Calculated properties

Crystal & Space group & System & Theory & Remark & Result \\
\hline
TaSn2S4Se2 & Cm, no. 8 & 2D form, layer count 1 & vdW-DF-cx & doubtful: it includes the strain energy of another functional's geometry & formation energy -0.6 eV/atom \\
LiAl2In3S4Se4 & P-4, no. 81 & - & r2SCAN & - & volume 25 Å³/atom \\
RhPd4 & C2/m, no. 12 & - & HSE06 & - & calculated band gap 0.0 eV \\
Zr3NbC2N2 & R-3m, no. 166 & - & MACE-MPA-0 (machine-learned potential) & - & elastic constant C44 182.2 GPa; Poisson's ratio (Hill average) 0.259; longitudinal speed of sound in a polycrystal 8.223 km/s; transverse speed of sound in a polycrystal 4.688 km/s; elastic Debye temperature 674.4 K \\
thortveitite (scandium disilicate) & C2/m, no. 12 & - & DD-r2SCANH & - & calculated widest gap near the Fermi level 8.142 eV; calculated gap between filled and empty levels 8.142 eV \\
Mn2Se3 & R-3, no. 148 & - & r2SCAN & - & density of states within about 0.4 eV of the Fermi level 0.477 states/eV per atom; spin polarisation near the Fermi level 29.72 %; largest spin moment on one atom 3.684 μB \\
Mg4Rh7As6 & Im-3m, no. 229 & zinc-for-magnesium substitution (Zn(Mg)), sublattice concentration 1/8 & AM05 & - & density of states within about 0.4 eV of the Fermi level 0.358 states/eV per atom \\
PuCoC2 & Amm2, no. 38 & (010)-oriented surface, thickness t = 11.2 Å & rVV10 & doubtful & density of states within about 0.2 eV of the Fermi level 1.468 states/eV per atom; spin polarisation near the Fermi level 89.78 %; largest spin moment on one atom 4.790 μB \\
ZrTi4Ir & C2/m, no. 12 & (100)-oriented surface, thickness t = 4.0 Å & PBEsol & - & density of states within about 0.2 eV of the Fermi level 1.504 states/eV per atom \\
CaAg2GeSi & I4mm, no. 107 & (100)-oriented surface, thickness t = 6.4 Å & HSE03 & - & calculated band gap 0.0 eV \\
Hf3In4 & P4/mbm, no. 127 & (110)-oriented surface, thickness t = 14.3 Å & r2SCAN+SOC & doubtful: it includes the strain energy of another functional's geometry & surface energy 1.1 J/m2 \\
Na2LiCoH6 & P-3m1, no. 164 & (11-20)-oriented surface, thickness t = 7.5 Å & r2SCAN & - & calculated smallest direct gap 1.835 eV \\
Sc2CoSnO6 & R3, no. 146 & nitrogen-for-oxygen substitution (N(O)) (site 1 of 2), sublattice concentration 1/24 & r2SCAN & doubtful: two programs disagree under PBEsol & substitution energy 4.4 eV \\
Hf2Sn2S3Se5 & P3m1 & Br substituting for Se (site 3 of 5), 1 in 15 & HSE06+D3(BJ) & doubtful: it includes the strain energy of another functional's geometry & substitution energy 0.1 eV \\
CsKSiH6 & F-43m & - & PET-OMat-S (machine-learned potential) & - & longitudinal speed of sound in a polycrystal 3.230 km/s; transverse speed of sound in a polycrystal 1.779 km/s; elastic Debye temperature 234.6 K \\
SnGe5 & P3m1, no. 156 & neutral antisite germanium on the tin sublattice (Ge(Sn)) (site 1 of 2), 48-atom supercell, Sn-rich conditions & rev-vdW-DF2 & doubtful: it includes the strain energy of another functional's geometry & formation energy -0.5 eV \\
vanadyl phosphate (VPO5) & P4/nmm, no. 129 & - & HISS & - & calculated band gap 3.9 eV \\
M'-lutetium tantalate & P2/c, no. 13 & cadmium-for-lutetium substitution (Cd(Lu)), sublattice concentration 1/4 & HSE06 & doubtful: it includes the strain energy of another functional's geometry & substitution energy 9.4 eV \\
titanium orthosilicate (TiSiO4) & F-43m, no. 216 & neutral silicon vacancy (V(Si)), 24-atom host supercell & WC & - & calculated widest gap near the Fermi level 3.521 eV; calculated gap between filled and empty levels 0.000 eV \\
ordered In0.375Ga0.375Al0.25Sb & Cm, no. 8 & neutral antimony vacancy (V(Sb)) (next to 4 Ga), 48-atom host supercell & PBEsol & - & calculated gap between filled and empty levels 0.000 eV \\
ordered W0.75Mo0.25Se0.25Te1.75 & P3m1, no. 156 & bismuth-for-tellurium substitution (Bi(Te)) (site 3 of 7), sublattice concentration 1/21 & HSE06 & doubtful & net spin moment of the cell 1 μB \\
Rh5Co8Ni3 & P3m1, no. 156 & - & AM05 & doubtful: it includes the strain energy of another functional's geometry & formation energy 0.1 eV/atom \\
ordered Zr0.5Ti0.5I2 & - & 2D form & HLE16 & - & ionization energy 5.5 eV \\
MnPtCuAl & F-43m, no. 216 & (110)-oriented surface, thickness t = 8.5 Å & PBEsol & - & density of states within about 0.2 eV of the Fermi level 0.456 states/eV per atom; spin polarisation near the Fermi level -19.93 %; largest spin moment on one atom 3.907 μB \\
Co5Se8 & F-43m, no. 216 & (001)-oriented surface, thickness t = 4.8 Å & SevenNet-l3i5 (machine-learned potential) & - & surface energy 0.2 J/m2 \\
LaFe2Si & - & film with its surfaces parallel to the (11-20) planes, ≈8-Å-thick layer with the outermost Fe substituted by Os, indices in the ordered crystal's lattice basis & PBEsol & - & work function 3.7 eV \\
V8Pt & - & film with its surfaces parallel to the (101) planes, roughly 11 Å in thickness, a {310} face of the cubic parent, outermost vanadium substituted with tantalum & PBEsol & - & work function 3.9 eV \\
MgVRuCo & F-43m, no. 216 & neutral antisite ruthenium on the magnesium sublattice (Ru(Mg)), relative to the pure elements, supercell of 32 atoms & PET-OMat-S (machine-learned potential) & - & formation energy 1.1 eV \\
Mg2Zn4S5Te & P3, no. 143 & neutral antisite zinc on the magnesium sublattice (Zn(Mg)) (4-fold site), relative to the pure elements, supercell of 36 atoms & PBEsol & - & formation energy 1.2 eV \\
Mg2Zn5Te7 & Imm2, no. 44 & neutral tellurium vacancy (V(Te)) (site 2 of 4), relative to the pure elements, supercell of 28 atoms & LDA & doubtful: it includes the strain energy of another functional's geometry & formation energy 3.6 eV \\
inverse Heusler Fe2CoSi & - & - & HISS & - & calculated band gap 0.0 eV \\
Ba2SrTiAl2O9 & P-3m1, no. 164 & - & OFR2 & doubtful: it includes the strain energy of another functional's geometry & formation energy -2.9 eV/atom \\